Simulation summary

Compound, Space group, System, Method, Remark, Result
"adsorbed C2H4 on a dried amorphous SiO2 surface having strained, exposed Si atoms and 1.4 free OH groups per nm²", -, "coverage 0.69 per nm², reacted: 1 of its C on 1 Si, 1 of its C on 1 O, inserted into a surface bond, and in the surface 1 Si-O bond opened", rev-vdW-DF2//r2SCAN+rVV10, "the same calculation in r2SCAN+rVV10 missed its lab check; one small patch, and a learned potential made the glass; the surface is metastable, as it has a lower form; other products may be lower", reactive adsorption energy from the gas (negative if exothermic) -1.54 eV
bixbyite Y2O3, -, "W replacing Y (W_Y), 8a site, CN = 6 (O), d_avg = 2.28 Å", DFT (r2SCAN), the spin is unsure, "unpaired electrons (charge +3) 0.0; unpaired electrons (charge +2) 1; unpaired electrons (charge +1) 2; unpaired electrons (charge 0) 3; unpaired electrons (charge -1) 2; local moment on the W atom (charge +2, in its PAW sphere) 0.82 μB"
amorphous-state HfF4, -, "ligand transfer F* + Hacac → acac* + HF, which hands acac to a top Hf atom (originally bonded to 6 F), lateral cell area of 1.39 nm²", transition-state theory on HSE06-D3(BJ)//r2SCAN+rVV10, r2SCAN+rVV10 missed its lab check on barriers; a higher saddle may lie on the way; one site of one small amorphous model; the products lie above the transition state, "log10 of the rate constant of crossing the barrier in s⁻¹ (from the adsorbed state, 150 °C) 3.7; log10 of the rate constant of crossing the barrier in s⁻¹ (from the adsorbed state, 250 °C) 5.3; log10 of the rate constant of crossing the barrier in s⁻¹ (from the adsorbed state, 350 °C) 6.4"
O-site N dopant in a-InGaZnO4 (3 K/ps quench), -, "O position, pre-defect bond distances (Å): 1.85 (Ga), 1.96 (Zn), 2.16 (In), 2.38 (In), E_C − E_F = 0, ref. ½N2 and ½O2", hybrid DFT (HSE06), "a learned potential made the glass; not checked against measurements, and a related check on crystals missed; a single hole may be bound too weakly; one site in one model", formation energy (charge 0) 5.02 eV
bond scission of adsorbed SiH2F that gives SiHF* and H* on molybdenum (321), -, -, r2SCAN+rVV10//rev-vdW-DF2, the same calculation in rev-vdW-DF2 missed its lab check, activation barrier from the adsorbed reactant 0.07 eV
amorphous Al2O3 surface with an OH density of 7.2 nm⁻², -, "reaction O-[C3H9Si]* + Mo(MeCp)(CO)2(NO) → O-Mo(CO)2(NO)* + [C3H9Si]MeCp (Mo(MeCp)(CO)2(NO) = dicarbonyl(methylcyclopentadienyl)(nitrosyl)molybdenum) at a full inhibitor layer of (dimethylamino)trimethylsilane (bound by SiMe3(NMe2) + H* → SiC3H9* + C2H7N; 2.7 per nm²), less one molecule per cell,, lateral cell area: 1.11 nm²", HSE06-D3(BJ)//r2SCAN+rVV10, not checked against measurements; one patch of a glass that a learned potential made; the slab has a lower form, transition-state energy (relative to the separated reactants) 2.36 eV; activation barrier (from the adsorbed state) 3.28 eV; reaction energy (from the separated reactants to the adsorbed products) 1.39 eV; reaction energy (from the separated reactants to the separated products) 1.89 eV
reaction MoF2(g) → MoF(g) + F(g), -, -, ωB97M-V//ωB97X-D3(BJ), not checked against measurements, bond dissociation energy at 0 K 5.26 eV
an isolated pair of neutral Ag and I atoms, -, "lowest electronic state found, spin-unrestricted", scalar-relativistic r2SCAN, -, expectation value of S² (1.4 Å apart) 0.00; expectation value of S² (1.5 Å apart) 0.00; expectation value of S² (1.6 Å apart) 0.00; expectation value of S² (1.8 Å apart) 0.00; expectation value of S² (2 Å apart) 0.00; expectation value of S² (2.2 Å apart) 0.00
"amorphous multicomponent oxide with In, Ga and Zn cations in a mole ratio of 1:4:1", -, "Ga atom (bonded to 5 O at 1.87 to 2.02 Å), defect-free quenched configuration #2", DFT (r2SCAN), such values missed their lab check; a learned potential made the glass, quadrupole coupling C_Q of ⁷¹Ga -16.7 MHz; field-gradient asymmetry η 0.82
wurtzite-type AlN with lanthanum substituted on 16.7% of the cation sites, -, "(0001) film, biaxial strain ε = +2%, one quasi-random cation arrangement in an Al40La8N48 cell", DFT (LDA), not checked against measurements, static permittivity perpendicular to c (at fixed strain) 12.07; static permittivity along c (at fixed strain) 14.09
shorted ferroelectric capacitor whose RuO2(101) electrodes meet the P4mm PbZr0.5Ti0.5O3(001) film with their O planes, -, "11 cation planes thick, ending in PbO, ordered alloy, rutile RuO2 strained to fit the film, single domain", r2SCAN+rVV10, not checked against measurements; the electrode is strained by up to 5.5%; an interface reacted, out-of-plane electric field in the film (negative if it opposes the polarization) -4.0 MV/cm
"amorphous multicomponent oxide with In, Ga and Zn cations in a mole ratio of 1:1:4", -, "O atom (bonded to 1 In, 1 Ga and 2 Zn; to 1 In, 1 Ga and 1 Zn without the defect; 2.77 Å from the defect) at an O vacancy holding two H (charge +2; as one H on metal and a hydroxyl; the missing O was bonded to 1 In and 3 Zn; nearest metals Zn at 1.9 Å, Zn at 2.0 Å, Zn at 2.4 Å, In at 2.6 Å and Ga at 3.1 Å)", DFT (r2SCAN), such values missed their lab check; a learned potential made the glass, quadrupole coupling C_Q of ¹⁷O -2.73 MHz; field-gradient asymmetry η 0.88
bare Cu(111), -, "reaction HfCp(NMe2)3 → Hf(C5H5)(NMe2)2* + NMe2* (HfCp(NMe2)3 = (cyclopentadienyl)tris(dimethylamido)hafnium) at a full inhibitor layer of butanethiol (bound by BuSH → C4H9S* + ½ H2; 6.1 per nm²), less one molecule per cell,, 1.48 nm² cell", rev-vdW-DF2//r2SCAN+rVV10, "not checked against measurements; a surface atom is drawn up, over an unknown barrier; from a constrained structure, not a true saddle; its electronic state is in doubt", "transition-state energy (relative to the separated reactants) 3.27 eV; activation barrier (from the adsorbed state) 3.91 eV; shift of the transition-state energy by the inhibitor (inhibited less uninhibited surface, each at its best site) 3.46 eV"
a-GaZnO (Ga:Zn = 1:5), -, "Zn atom (neighbours O at 1.91, 1.92 and 1.97 Å; nearest metal Ga at 2.76 Å; 1.77 Å from the defect) at an O vacancy (charge +1; the missing O was bonded to 2 Ga and 1 Zn; nearest metals Ga at 1.6 Å, Zn at 1.8 Å, Ga at 2.1 Å, Zn at 3.4 Å and Zn at 3.4 Å)", HSE06 on r2SCAN geometries, a learned potential made the glass; this form is never the stable one in HSE06, net s spin on the atom (in its PAW sphere) 0.016 electrons; net p spin on the atom (in its PAW sphere) 0.041 electrons; net d spin on the atom (in its PAW sphere) 0.024 electrons
gas-phase reaction Si(CH3)3(N(CH3)2) + cyclo[NHSiH2NHSiH2] → Si(CH3)3(NHSiH2NHSiH2N(CH3)2), -, second reactant: a molecular model of a silazane ring of two Si; surface modeled: silicon nitride, PW6B95-D3(BJ)//ωB97X-D3(BJ), not checked against measurements; a structure keeps a stray imaginary mode, reaction enthalpy at 298 K -110.6 kJ/mol
"amorphous multicomponent oxide with In, Ga and Zn cations in a mole ratio of 2:3:1", -, "Ga atom (bonded to 4 O at 1.82 to 1.88 Å), defect-free quenched configuration #2", DFT (r2SCAN), such values missed their lab check; a learned potential made the glass, quadrupole coupling C_Q of ⁷¹Ga 15.6 MHz; field-gradient asymmetry η 0.40
amorphous HfO2 with 6.7 OH per nm², -, "reaction O-[C3H9Si]* + Hf(NMe2)4 → O-Hf(NMe2)3* + [C3H9Si]NMe2 (Hf(NMe2)4 = tetrakis(dimethylamido)hafnium) at a full inhibitor layer of hexamethyldisilazane (bound by SiMe3(NHSiMe3) + H* → SiC3H9* + SiC3H11N; 2.5 per nm²), 1.19 nm² cell", ωB97M-V//r2SCAN+rVV10, not checked against measurements; an unconfirmed saddle; one patch of a glass that a learned potential made; other bonds change too, transition-state energy (relative to the separated reactants) 0.62 eV; activation barrier (from the adsorbed state) 1.53 eV
the gas-phase reaction TeMe(OiPr) → TeMe + OiPr, -, -, CCSD(T)//PBE0-D3(BJ), not checked against measurements; spin-orbit coupling is treated only roughly, bond dissociation enthalpy at 298 K 223.5 kJ/mol
pair of neutral Se and Pb atoms in vacuum, -, "lowest state identified, atoms colliding head-on, vs. initial relative kinetic energy", scalar-relativistic ωB97M-V, "not checked against measurements; lacks spin-orbit coupling, which matters here", distance of closest approach (at 1 eV) 1.875 Å; distance of closest approach (at 3 eV) 1.813 Å; distance of closest approach (at 10 eV) 1.669 Å; distance of closest approach (at 30 eV) 1.465 Å; distance of closest approach (at 100 eV) 1.194 Å
"O atom transfer from adsorbed RuO3 to the Al-terminated RuAl(100) surface, leaving RuO2*", -, -, rev-vdW-DF2, this method missed its lab check, activation barrier from the adsorbed reactant 0.32 eV; energy of the transition state relative to the gas-phase reactant -6.26 eV
F on O's site in amorphous In-Ga-Zn oxide (In:Ga:Zn = 1:3:2), -, "at an O site originally bonded to Ga at 1.84 Å, Zn at 1.88 Å, In at 2.22 Å", DFT (r2SCAN), a learned potential made the glass; not checked against measurements; one site in one model, "reaction energy of filling the O vacancy (negative if favourable) (from ½F2, charge 0 when empty and +1 when filled, Fermi level at the conduction band minimum) -4.55 eV; reaction energy of filling the O vacancy (negative if favourable) (from ½F2, charge +2 when empty and +1 when filled, Fermi level at the conduction band minimum) -4.96 eV"
HfSiO4, I41/amd, "vacant Hf site (Va_Hf), charge -1, spin 1/2, about C1 symmetry, nucleus: Hf with 8 O at 2.10 to 2.26 Å, 4.55 Å from the atom with the most spin", DD-PBE0 on HSE06 geometries, this charge is never the stable one; the isotropic part lacks core polarization, isotropic ¹⁷⁷Hf hyperfine coupling a -1.17 MHz; axial ¹⁷⁷Hf hyperfine coupling b (A∥ = a + 2b) 0.05 MHz
"dissociative electron ionisation of an isolated Hf(O)H2 molecule into HfH2⁺, atomic oxygen and 2 outgoing electrons", -, -, r2SCAN-D4//ωB97X-D3(BJ), not checked against measurements, thermochemical threshold energy at 0 K 15.09 eV
NbSi2, P6222, P interstitial (P_i), DFT (PBEsol), not checked against measurements, "formation energy relative to that of P's most stable site (extreme Nb-rich limit, where a native defect costs no energy) 4.47 eV; formation energy relative to that of P's most stable site (extreme Si-rich limit, where a native defect costs no energy) 2.29 eV; formation energy relative to that of P's most stable site (chemical potentials midway between their two extremes) 3.38 eV"
Co, P63/mmc, "Mg_Co at an edge ⟨a⟩ dislocation with a prismatic glide plane, dislocation with 1/3⟨11-20⟩ Burgers vector on the (1-100) slip plane, line sense along [0001], supercell length 8.2 Å per defect along the line", RPBE, the same calculation in r2SCAN missed its lab check in other metals, binding energy to the dislocation (positive if they attract) 1.26 eV
monoclinic P21/c Hf0.5Zr0.5O2 with 3.12% cation-site Ba doping and 1.56% of O sites vacant for charge compensation, -, "lattice-matched to the polar phase's (111) plane under +2% biaxial strain, own minimum-energy orientation, cation disorder from a single Zr16Hf15BaO63 SQS", r2SCAN+rVV10, -, effective coordination number of Ba 6.3; mean bond length of Ba 2.581 Å; effective coordination number of Hf 6.6; mean bond length of Hf 2.123 Å; effective coordination number of Zr 6.6; mean bond length of Zr 2.137 Å
elementary step W(CO)5* + * → W(CO)4* + CO* on tetragonal WSi2(112) with Si termination, -, -, harmonic transition-state theory on rev-vdW-DF2, this method missed its lab check on barriers, "log10 of the forward rate constant in s⁻¹ (200 °C) 6.4; log10 of the forward rate constant in s⁻¹ (300 °C) 7.7; log10 of the forward rate constant in s⁻¹ (400 °C) 8.6; log10 of the backward rate constant in s⁻¹ (300 °C, per site at unit coverages) 3.7"
"yttrium-doped ZrO2 in the polar Pca2_1 phase, Y on 6.25% of cation sites with compensating V_O on 1.56% of O sites", -, "(111) thin film, in-plane biaxial strain +1%, one Zr30Y2O63 quasirandom supercell, homogeneous ferroelectric switching along the Pbcm path in which O²⁻ penetrates the cation planes", DFT (r2SCAN), the same calculation in r2SCAN+rVV10 missed its lab check; real films switch at far lower fields, intrinsic coercive field from the path's steepest slope (forward) 16.9 MV/cm; intrinsic coercive field from the path's steepest slope (backward) 15.7 MV/cm
reaction Ru(tmm)* + O* → Ru(CH2C(CH)CH2)* + OH* on Ru(10-11), -, tmm: trimethylenemethane, harmonic transition-state theory on rev-vdW-DF2, this method missed its lab check on barriers, "log10 of the forward rate constant in s⁻¹ (200 °C, per site at unit coverages) -0.1; log10 of the forward rate constant in s⁻¹ (300 °C, per site at unit coverages) 2.2; log10 of the forward rate constant in s⁻¹ (400 °C, per site at unit coverages) 3.8; log10 of the backward rate constant in s⁻¹ (300 °C, per site at unit coverages) 4.6"
"hydroxylated monoclinic ZrO2(-111), with 4.5 bridging OH per nm², carrying the product of O-H* + RuO4 → O-RuO3(OH)*", -, "reaction RuO3(OH)* + H2 → RuHO3* + H2O, 1.33 nm² supercell, gas pressure 10 Pa", transition-state theory on r2SCAN+rVV10, not checked against measurements; with estimated vibrations, "log10 of the net rate per site in s⁻¹, ignoring competing reactions (150 °C) -10.8; log10 of the net rate per site in s⁻¹, ignoring competing reactions (250 °C) -8.2; log10 of the net rate per site in s⁻¹, ignoring competing reactions (350 °C) -6.4; log10 of the net rate per site in s⁻¹, ignoring competing reactions (450 °C) -5.1"
chd adsorbed on Ir(111), -, "chd: 1,3-cyclohexadiene", detailed balance with unit sticking on optB88-vdW//rev-vdW-DF2, the same calculation in rev-vdW-DF2 missed its lab check on binding energies, log10 of the desorption rate constant in s⁻¹ (200 °C) -6.3; log10 of the desorption rate constant in s⁻¹ (300 °C) -1.9; log10 of the desorption rate constant in s⁻¹ (400 °C) 1.1
wurtzite-type AlN with boron substituted on 8.33% of the cation sites, -, "(0001) layer under equibiaxial strain of +1%, one Al44B4N48 special quasi-random cell, domain-wall-free polarity inversion through the h-BN-like layered structure", DFT (PBEsol), the same calculation in r2SCAN+rVV10 missed its lab check; real films switch at far lower fields, intrinsic coercive field from the path's steepest slope (forward) 30.1 MV/cm; intrinsic coercive field from the path's steepest slope (backward) 30.1 MV/cm